{"compound": "CaCo2SiAs", "space_group": "I4mm", "method": "r²SCAN", "mean atoms-in-molecules (AIM) basin volume for Ca [Å^3]": 12.6, "mean atoms-in-molecules (AIM) basin volume for Co [Å^3]": 13.8, "mean atoms-in-molecules (AIM) basin volume for Si [Å^3]": 16.1, "mean atoms-in-molecules (AIM) basin volume for As [Å^3]": 20.7}
{"compound": "La3AgC", "space_group": "C2/m", "method": "r²SCAN", "mean atoms-in-molecules (AIM) basin volume for La [Å^3]": 29.0, "mean atoms-in-molecules (AIM) basin volume for Ag [Å^3]": 32.8, "mean atoms-in-molecules (AIM) basin volume for C [Å^3]": 18.4}
{"compound": "CH8N3O3P", "space_group": "P21", "method": "r2SCAN+rVV10", "mean atoms-in-molecules (AIM) basin volume for C [Å^3]": 4.5, "mean atoms-in-molecules (AIM) basin volume for H [Å^3]": 3.4, "mean atoms-in-molecules (AIM) basin volume for P [Å^3]": 3.8, "mean atoms-in-molecules (AIM) basin volume for O [Å^3]": 17.8, "mean atoms-in-molecules (AIM) basin volume for N [Å^3]": 17.5}
{"compound": "AgAu5Zn", "space_group": "P4/mmm", "method": "r²SCAN", "mean atoms-in-molecules (AIM) basin volume for Ag [Å^3]": 15.2, "mean atoms-in-molecules (AIM) basin volume for Au [Å^3]": 19.7, "mean atoms-in-molecules (AIM) basin volume for Zn [Å^3]": 11.0}
{"compound": "In7AlAs8", "space_group": "F-43m", "method": "r2SCAN+rVV10", "mean atoms-in-molecules (AIM) basin volume for In [Å^3]": 23.2, "mean atoms-in-molecules (AIM) basin volume for Al [Å^3]": 8.3, "mean atoms-in-molecules (AIM) basin volume for As [Å^3]": 33.4}
{"compound": "SrMnN3", "space_group": "Cmcm", "method": "r²SCAN", "mean atoms-in-molecules (AIM) basin volume for Sr [Å^3]": 17.5, "mean atoms-in-molecules (AIM) basin volume for Mn [Å^3]": 9.6, "mean atoms-in-molecules (AIM) basin volume for N [Å^3]": 13.7}
{"compound": "Cs4Ti3S14", "space_group": "C2/c", "method": "r2SCAN+rVV10", "mean atoms-in-molecules (AIM) basin volume for Cs [Å^3]": 36.9, "mean atoms-in-molecules (AIM) basin volume for Ti [Å^3]": 8.9, "mean atoms-in-molecules (AIM) basin volume for S [Å^3]": 27.5}
{"compound": "RbTbSe2", "space_group": "R-3m", "method": "r2SCAN+rVV10", "mean atoms-in-molecules (AIM) basin volume for Rb [Å^3]": 28.1, "mean atoms-in-molecules (AIM) basin volume for Tb [Å^3]": 17.1, "mean atoms-in-molecules (AIM) basin volume for Se [Å^3]": 37.9}
{"compound": "Pb8O5(PO4)2", "space_group": "C2/m", "method": "r2SCAN+rVV10", "mean atoms-in-molecules (AIM) basin volume for Pb [Å^3]": 23.9, "mean atoms-in-molecules (AIM) basin volume for P [Å^3]": 2.9, "mean atoms-in-molecules (AIM) basin volume for O [Å^3]": 14.3}
{"compound": "Li3B7O12", "space_group": "P-1", "method": "r²SCAN", "mean atoms-in-molecules (AIM) basin volume for Li [Å^3]": 3.3, "mean atoms-in-molecules (AIM) basin volume for B [Å^3]": 1.4, "mean atoms-in-molecules (AIM) basin volume for O [Å^3]": 15.3}
{"compound": "Ba2Ag12Sb7", "space_group": "P-3", "method": "r²SCAN", "mean atoms-in-molecules (AIM) basin volume for Ba [Å^3]": 27.6, "mean atoms-in-molecules (AIM) basin volume for Ag [Å^3]": 20.7, "mean atoms-in-molecules (AIM) basin volume for Sb [Å^3]": 28.4}
{"compound": "Ba11Os4O24", "space_group": "I41/a", "method": "r²SCAN", "mean atoms-in-molecules (AIM) basin volume for Ba [Å^3]": 22.9, "mean atoms-in-molecules (AIM) basin volume for Os [Å^3]": 9.7, "mean atoms-in-molecules (AIM) basin volume for O [Å^3]": 14.0}